PBEsol predicts that SrCa3Zn2N4 (Amm2) has a compression modulus of 83 GPa.